{"formula": "quartz-type germanium dioxide", "case": "Y_Ge defect, spin magnetic moments of 2 and 1 μB in charge states +1 and 0, respectively", "xc": "HISS", "remark": "it has rearranged away from the named sites; the same atoms are lower as another defect; the spin is unsure; this method missed its lab check", "ε(+/0) − Ev [eV]": 1.87, "Ec − ε(+/0) [eV]": 5.05}
{"formula": "α-alumina", "case": "In_Al defect, spin magnetic moments of 0 and 1 μB in charge states 0 and -1, respectively", "xc": "HISS", "remark": "one charge is never the lowest (negative U); this method missed its lab check", "ε(0/-) − Ev [eV]": 8.36, "Ec − ε(0/-) [eV]": 1.09}
{"formula": "zinc-blende InP", "sg": "F-43m", "case": "Mo on In's site, in its lowest form at each charge", "xc": "HSE06 hybrid DFT", "remark": "the spin is unsure", "ε(+/0) − Ev [eV]": 1.04, "pressure coefficient of the (+1/0) transition level relative to the valence band maximum [meV/GPa]": -17, "∂(E_CBM − ε(+1/0))/∂P [meV/GPa]": 105}
{"formula": "orthorhombic silicon carbodiimide nitride", "sg": "Aea2", "case": "Pt_i defect", "xc": "r2SCAN with HSE06 band edges", "remark": "a lower state may be missing; spin-orbit coupling matters here, and is left out; less sure for a partly filled d or f shell; the host's gap may be too narrow", "ε(0/2-) − Ev [eV]": 3.62, "Ec − ε(0/2-) [eV]": 2.16}
{"formula": "beta-silicon nitride", "sg": "P63/m", "case": "C_Si–Vac_N center, N site, CN = 3 (Si), d_avg = 1.74 Å, M = 1 μB (q = -2), 0 μB (q = -3), metastable at q = -3", "xc": "r2SCAN meta-GGA", "remark": "the same atoms are lower as another defect; this method missed its lab check", "ε(2-/3-) − Ev [eV]": 4.98, "Ec − ε(2-/3-) [eV]": 0.01}
{"formula": "m-hafnium oxide", "case": "S_O–F_i center, global-minimum configuration found for each charge state", "xc": "HSE06 hybrid DFT", "remark": "not checked against measurements", "ε(+/-) − Ev [eV]": 2.77, "pressure coefficient of the (+1/-1) transition level relative to the valence band maximum [meV/GPa]": -19, "∂(E_CBM − ε(+1/-1))/∂P [meV/GPa]": 19}
{"formula": "tetragonal zirconium silicate", "sg": "I41/amd", "case": "Cu_Zr defect", "xc": "r2SCAN with HSE06 band edges", "remark": "less sure for a partly filled d or f shell; the host's gap may be too narrow; this method missed its lab check", "ε(-/2-) − Ev [eV]": 2.10, "Ec − ε(-/2-) [eV]": 4.34}
{"formula": "B-niobium pentoxide", "case": "Co_Nb defect", "xc": "r2SCAN with HSE06 band edges", "remark": "less sure for a partly filled d or f shell; an unsure finite-size correction; the carriers may be the host's own; a charge may not be stable; the host's gap is unsure; this method missed its lab check", "ε(6+/5+) − Ev [eV]": 0.45, "Ec − ε(6+/5+) [eV]": 3.61}